gas-phase ion-pair formation e⁻ + BMe2Et → BMeEt⁺ + CH3⁻ + e⁻ | PBE0-D3(BJ)//ωB97X-D3(BJ) (remark: not checked against measurements) | thermochemical onset at 0 K 10.35 eV
BPSG (Si28B6P4O75 model, Si:B:P = 14:3:2), one HCl molecule, at one cell's limiting aperture, a ring window of 7 Si, 2 B and 9 O atoms, centered 2.1 Å from the closest atom of the undeformed glass, nearest contact H–O 1.95 Å | transition-state theory on r²SCAN+rVV10 (remark: not checked against measurements; the glass is a bond-switching model; may hold only below about 10^4 Pa; for the intact gas, which may also react with the glass; the top is approximate, as no saddle converged; uncertain by an order of magnitude or more; a real film may be far more permeable) | decadic logarithm of the gas permeability coefficient in mol·m⁻¹·s⁻¹·Pa⁻¹ for that cell at infinite dilution and 25 °C -24.8
vacancy-compensated Sr-doped Pca2₁ Hf0.5Zr0.5O2, Sr on 6.25% of cation sites and vacancies on 3.12% of O sites, biaxially strained (-2%) (111) film, one Hf15Zr15Sr2O62 special quasi-random supercell, monodomain state, direction 1 the long axis and direction 3 the polar axis, with P measured from fluorite | r²SCAN+rVV10 (remark: not checked against measurements) | substrate-clamped piezoelectric constant d33,f in the out-of-plane direction -6.31 pm/V
a-InGaZnO4 model prepared by cooling at 3 K/ps, O atom (bonded to 1 Ga and 3 Zn; 3.09 Å from the defect) at an O vacancy holding one H (charge +1; as H on metal; the missing O was bonded to 2 In, 1 Ga and 1 Zn; nearest metals Ga at 1.6 Å, Zn at 2.0 Å, In at 2.2 Å, In at 2.6 Å and Zn at 3.3 Å) | HSE06 on r²SCAN geometries (remark: such values missed their lab check; a learned potential made the glass) | ¹⁷O NMR quadrupolar coupling parameter C_Q 2.84 MHz
amorphous oxide with a metal composition of In:Ga:Zn = 5:1:6, O atom (bonded to 3 In and 1 Zn; 2.60 Å from the defect) at interstitial H (charge -1; as H on metal; nearest metals In at 1.9 Å, In at 1.9 Å, In at 2.8 Å, Zn at 3.0 Å and Zn at 3.2 Å) | HSE06 on r²SCAN geometries (remark: such values missed their lab check; a learned potential made the glass; usually not the lowest form at this charge) | ¹⁷O NMR quadrupolar coupling parameter C_Q -1.59 MHz
Mg2Ir5B2As [P4/mbm], crystal structure from r2SCAN | r²SCAN + spin-orbit coupling | Sharvin conductance per unit area through the (001) plane 0.567 ×10¹⁵ S/m² | Sharvin conductance per unit area through the (100) plane 0.222 ×10¹⁵ S/m² | Sharvin conductance per unit area through the (110) plane 0.228 ×10¹⁵ S/m² | Sharvin conductance per unit area through the (101) plane 0.542 ×10¹⁵ S/m² | Sharvin conductance per unit area through the (111) plane 0.521 ×10¹⁵ S/m²
hydroxylated wurtzite ZnO(0001) bearing 5.6 μ-OH per nm², after F replaced 1.8 OH per nm², 1.08 nm^2 surface supercell | HSE06//r²SCAN+rVV10 (remark: the polar slab has an unscreened field) | valence band maximum of the slab's upper half relative to vacuum -5.84 eV | E_CBM − E_vac for the slab's top half -2.94 eV
6-layer stack of H-MoTe2 in AbA BcB AbA BcB AbA BcB stacking, bottom-up stacking notation, uppercase anions | DFT-LDA (remark: not checked against measurements) | vertical distance between the adjacent surface atomic planes of layers 1 and 2, counted from the bottom 3.329 Å | vertical distance between the adjacent surface atomic planes of layers 2 and 3, counted from the bottom 3.345 Å | vertical distance between the adjacent surface atomic planes of layers 3 and 4, counted from the bottom 3.347 Å | vertical distance between the adjacent surface atomic planes of layers 4 and 5, counted from the bottom 3.345 Å | vertical distance between the adjacent surface atomic planes of layers 5 and 6, counted from the bottom 3.335 Å
the reaction TiI4* + H* → TiI3* + HI* on Al-terminated γ-TiAl(110) | r²SCAN+rVV10//rev-vdW-DF2 (remark: this method puts whole depositions too far uphill; the energy of spin polarization is rev-vdW-DF2's; an adsorbed state has a lower form, perhaps behind a barrier; the slab's lower magnetic state isn't used) | ΔEr (each adsorbed species calculated separately) 0.26 eV
gaseous AlC6H16NO, the monomer of Al2(C4H10NO)2(Me)4 (C4H10NO has SMILES CNCCC[O-]), from the crystal with space group P21/c, 2 formula units per primitive cell | rev-vdW-DF2 | molecular dipole moment 5.24 D | lowest normal-mode frequency (harmonic) 63 cm⁻¹
zinc-blende AlSb, Sn dopant on a Sb site (Sn_Sb) | DD-RSH-CAM | d_min(Sn–Al), q = 0 2.63 Å | off-centre displacement of the Sn atom at charge 0 0.06 Å
wz-GaN with a cation-site Gd concentration of 16.7%, (0001) thin film under +2% biaxial strain, one quasirandom Ga40Gd8N48 supercell | r²SCAN+rVV10 | mean atomic charge of Ga from Bader analysis 1.63 e | mean atomic charge of Gd from Bader analysis 1.92 e | mean atomic charge of N from Bader analysis -1.68 e
the gas-phase dissociation XeF2 → XeF + F | ωB97M-V//ωB97X-D3(BJ) (remark: not checked against measurements) | bond dissociation energy D_0 2.22 eV
OH-terminated amorphous SiO2 (4.1 OH nm⁻²), reaction [C6H4N3]* + Hf(NMe2)4 → NMe2* + [C6H4N3]Hf(NMe2)3 (Hf(NMe2)4 = tetrakis(dimethylamido)hafnium) at a full inhibitor layer of benzotriazole (bound by benzotriazole + OH* → C6H4N3* + H2O; 2.1 per nm²), A = 1.45 nm², P = 10 Pa | transition-state theory on optB88-vdW//r²SCAN+rVV10 (remark: not checked against measurements; an unconfirmed saddle; one patch of a glass that a learned potential made; the slab has a lower form; with estimated vibrations) | log10 of the net rate per site in s⁻¹ at 150 °C, for this reaction in the absence of competing ones -2.5 | log10 of the net rate per site in s⁻¹ at 250 °C, for this reaction in the absence of competing ones -2.9 | log10 of the net rate per site in s⁻¹ at 350 °C, for this reaction in the absence of competing ones -3.2
elementary step CHOH* → COH* + H* at the Al/Sc-terminated (111) surface of Al3Sc | r²SCAN+rVV10//rev-vdW-DF2 (remark: the same calculation in rev-vdW-DF2 missed its lab check) | forward barrier Ea,fwd, referenced to the adsorbed reactant 1.48 eV
initially bare Si0.5Ge0.5(100), with buckled dimers (p(2×2)), after adsorbing 8.2 Br per nm², 1.23 nm^2 surface supercell | r²SCAN+rVV10 (remark: a rebuilt layer, which a real surface needn't reach; from a provisional projection; one random arrangement of the alloy) | bond-averaged Br-Si ICOHP for added Br atoms with Si coordination number 1 -6.56 eV | average covalent bond order ICOBI between Br and Si for newly added Br bonded to 1 Si 0.94
stepped H-terminated 4H-SiC(0001) surface with bilayer-high steps, reaction NH2(g) + H* → NH3(g) (abstraction by a radical) at a surface C atom at a step's edge, periodic surface cell, 2.62 nm² | r²SCAN+rVV10 | ZPE shift of the forward reaction barrier, from the adsorbed state -0.06 eV | ZPE(TS) − ZPE(separated reactants) -0.02 eV | zero-point correction to E_ads before reaction 0.04 eV | ZPE(separated products) − ZPE(separated reactants) 0.11 eV
HfO2/SiO2 on strained Si0.75Ge0.25(001) with the in-plane lattice constant of Si, O atom (bonded to 2 Si at 1.64 to 1.68 Å with an angle of 143°; 5.7 Å from the defect's centre; 0.1 Å into the Si0.75Ge0.25 from the Si0.75Ge0.25/SiO2 interface at the channel's upper face) at interstitial H (charge -1; 1.4 Å into the amorphous SiO2 from the Si0.75Ge0.25/SiO2 interface at the channel's upper face) in a stack | PBEsol ΔSCF on HSE06 geometries (remark: atoms' shifts narrowly missed their lab check; one small model of the interface; the alloy is an ordered stand-in; includes this model's interface dipole) | ΔBE of O 1s (reference: mean line inside the a-SiO2 on top of the channel, defect absent) -1.28 eV | initial-state part of the O 1s shift (relative to the mean line inside the amorphous SiO2 on the channel's upper face without the defect) -0.21 eV | final-state (screening) part of the O 1s shift (relative to the mean line inside the amorphous SiO2 on the channel's upper face without the defect) -1.07 eV
monoclinic (P21/c) ZrO2, clamped to the polar phase's (001) plane at -1% biaxial strain, in its own lowest orientation | r²SCAN+rVV10 (remark: not checked against measurements) | εr^S (static, mean) 19.3 | out-of-plane static dielectric constant (constant strain, long axis parallel to the film normal, twofold axis perpendicular to it) 16.1 | average high-frequency dielectric constant ε∞ 4.92 | smallest eigenvalue of the static εr tensor at zero strain change 15.9 | intermediate principal static κ at fixed strain 20.4 | maximum principal value of the clamped static dielectric tensor (constant strain) 21.5
a-Si3N4 with 4.3 NH2/nm² and 4.3 NH/nm², surface Si atom (bonded to 4 N; 2.6 Å below the surface's top heavy atom; one of 12 alike) | r²SCAN on r²SCAN+rVV10 geometries (remark: one small patch, and a learned potential made the glass; the surface is metastable, as it has a lower form) | ground-state QTAIM charge of Si 3.07 e | q_Bader(Si) with the core hole (hole charge included) 3.01 e | range of initial-state Si 2p3/2 core-level shifts among like atoms (max − min) 1.01 eV
(0001) surface of wurtzite CoO bearing 5.7 bridging OH groups per square nanometre, representing cobalt native oxide, reaction [C4H9S]* + MoCl5 → Cl* + [C4H9S]MoCl4 at a full inhibitor layer of butanethiol (bound by BuSH + OH* → C4H9S* + H2O; 5.7 per nm²), less one molecule per cell,, A = 1.40 nm², P = 10 Pa | transition-state theory on HSE06-D3(BJ)//r²SCAN+rVV10 (remark: not checked against measurements; from a constrained structure, not a true saddle; its electronic state is in doubt; the top may be a constrained point on the way into the layer; with estimated vibrations) | decadic logarithm of the reaction probability per incident molecule at 400 °C -9.0
a Si dangling bond (backed by three O) near the interface of SiO2 on the polar faces of 4H-SiC, 4.6 Å into the amorphous SiO2 from interface 1, the Si face, (0001), of 4H-SiC against SiO2, total charge 0, reaction: Si• + HCl → Si-Cl + H | r2SCAN meta-GGA (remark: one path at one site in one model; not checked against measurements) | relative energy of the initial state (zero: separated neutral dangling bond and HCl gas molecule) -0.06 eV | energy of the transition state with respect to the neutral dangling bond plus free HCl 0.35 eV | energy of the final state with respect to the neutral dangling bond plus free HCl -0.23 eV | reaction energy from isolated reactants to isolated products -0.19 eV
Al(Me-amd)(CH3) adsorbed on Ni(111), Me-amd: N,N'-dimethylacetamidinate | RPBE//rev-vdW-DF2 (remark: the same calculation in rev-vdW-DF2 missed its lab check) | ΔEf [Al(s), CH4(g), NH3(g), H2(g) reference] 4.99 eV
the reaction cyclo[C(CH(CH3)2)CH(O)CHC(CH2)CHCH]* → cyclo[C(C(CH3)2)CH(O)CHC(CH2)CHCH]* + H* on Ru(0001) | harmonic transition-state theory on optB88-vdW//rev-vdW-DF2 (remark: the same calculation in rev-vdW-DF2 missed its lab check on barriers) | log10(kf/s⁻¹) at 200 °C 5.7 | log10(kf/s⁻¹) at 300 °C 7.0 | log10(kf/s⁻¹) at 400 °C 8.0 | log₁₀(k_−1/s⁻¹), reverse step, per site with θ = 1 for each reacting adsorbate, T = 300 °C 6.9